Simulation summary

Calculations on Fe_Si in beta-carborundum (total magnetization (μB): 4 for q = 0, 5 for q = -1) with r²SCAN (remark: such values missed their lab check) yield an emission width at 0 K (electron capture at charge 0) of 0.36 eV and an emission width at 0 K (hole capture at charge -1) of 0.32 eV. With r²SCAN, we obtain for titanium-site vanadium in tetragonal strontium titanium trioxide (total magnetization (μB): 1 for q = 0, 2 for q = -1) (remark: depends on the cell's size; may include a distortion of the host itself; such values missed their lab check) an emission width at 0 K (hole capture at charge -1) of 0.42 eV. Calculations on As_O in baddeleyite (zirconium(IV) oxide) (at the O site with 4 Zr neighbors (average distance 2.21 Å), spin moment 1 μB in the +4 charge state and 0 μB in the +3 charge state) with HISS (remark: it has rearranged away from the named sites; one charge is never the lowest (negative U); the host also self-traps holes; such values missed their lab check) yield an emission width at 0 K (hole capture at charge +3) of 0.51 eV. Calculations on the Va_O–Hᵢ pair in ordered Hf₀.₅Zr₀.₅O₂ (space group Pc) (1Hf+2Zr-coordinated O site (mean 2.11 Å), net spin polarization 0 μB in the -1 charge state and 1 μB in the -2 charge state, -1 state taken in its metastable configuration) with HISS (remark: the host also self-traps holes; such values missed their lab check) yield an emission width at 0 K (hole capture at charge -2) of 0.49 eV. With DD-r2SCAN, we obtain for the Hf_Ga–Va_Ga pair in beta-gallium sesquioxide (Ga sites: CN = 4 to O, d_avg = 1.84 Å, and CN = 4 to O, d_avg = 1.84 Å, M = 1 μB (q = -1), 0 μB (q = -2), metastable at q = -2) (remark: it has rearranged away from the named sites; one charge is never the lowest (negative U); the host also self-traps holes; such values missed their lab check) an emission width at 0 K (hole capture at charge -2) of 0.58 eV. Calculations on Cu on Ti's site in rutile TiO2 (space group P42/mnm) (net spin 2 μB at charge -1 and 1 μB at charge -2) with HSE06 (remark: depends on the cell's size; such values missed their lab check) yield an emission width at 0 K (electron capture at charge -1) of 0.43 eV. Calculations on the Ge_Si–Naᵢ pair in α-quartz silicon(IV) oxide (total magnetization (μB): 1 for q = 0, 0 for q = -1, metastable minimum for q = -1) with HISS (remark: one charge is never the lowest (negative U); such values missed their lab check) yield an emission width at 0 K (hole capture at charge -1) of 0.71 eV. Calculations on Au on Si's site next to S on Si's site in diamond cubic Si (space group Fd-3m) (net spin 1 μB at charge 0 and 0 μB at charge -1) with HSE06 (remark: such values missed their lab check) yield an emission width at 0 K (hole capture at charge -1) of 0.11 eV. Calculations on the Ti_Hf–Nᵢ pair in monoclinic hafnium(IV) oxide (total magnetization (μB): 0 for q = -1, 1 for q = -2, metastable minimum for q = -2) with HSE06 (remark: one charge is never the lowest (negative U); one vibration describes it poorly; the host also self-traps holes; such values missed their lab check) yield an emission width at 0 K (hole capture at charge -2) of 0.43 eV. With HSE06, we obtain for Va_Si in zircon (ZrSiO₄) (total magnetization (μB): 0 for q = -2, 1 for q = -3, metastable minimum for q = -3) (remark: one charge is never the lowest (negative U); such values missed their lab check) an emission width at 0 K (hole capture at charge -3) of 0.54 eV. Calculations on Ag_Al in aluminium nitride (total magnetization (μB): 2 for q = 0, 1 for q = -1) with HISS (remark: such values missed their lab check) yield an emission width at 0 K (electron capture at charge 0) of 0.49 eV and an emission width at 0 K (hole capture at charge -1) of 0.47 eV. Calculations on Hf_Y in cubic yttrium sesquioxide (space group Ia3̄) (6-fold O-coordinated Y site, mean distance 2.28 Å, total magnetic moment 1 μB for q = 0 and 0 μB for q = -1, metastable configuration for q = -1) with HISS (remark: a lower electronic state was found; the host also self-traps holes; such values missed their lab check) yield an emission width at 0 K (hole capture at charge -1) of 0.51 eV. Calculations on the C_Si–Hf_Si pair in beta-trisilicon tetranitride (total magnetization (μB): 0 for q = -2, 1 for q = -3) with HSE06 (remark: it has rearranged away from the named sites; such values missed their lab check) yield an emission width at 0 K (hole capture at charge -3) of 0.62 eV. Calculations on Bᵢ in boron nitride (space group F4̄3m) (total magnetization (μB): 1 for q = 0, 0 for q = -1) with r²SCAN (remark: such values missed their lab check) yield an emission width at 0 K (hole capture at charge -1) of 0.62 eV. With HISS, we obtain for Cu_Hf in zircon-type hafnium(IV) silicate (total magnetization (μB): 2 for q = -1, 1 for q = -2) (remark: such values missed their lab check) an emission width at 0 K (electron capture at charge -1) of 0.57 eV. With HSE06, we obtain for B_Si in disilicon dinitride oxide (space group Cmc2₁) (total magnetization (μB): 1 for q = 0, 0 for q = -1) (remark: such values missed their lab check) an emission width at 0 K (electron capture at charge 0) of 0.73 eV. With DD-r2SCAN, we obtain for Na_Al in corundum (aluminum(III) oxide) (total magnetization (μB): 3 for q = +1, 2 for q = 0) (remark: the spin is unsure; such values missed their lab check) an emission width at 0 K (electron capture at charge +1) of 0.73 eV. Calculations on Cl_C in diamond (carbon) (total magnetization (μB): 2 for q = -1, 1 for q = -2) with HISS (remark: such values missed their lab check) yield an emission width at 0 K (hole capture at charge -2) of 0.27 eV.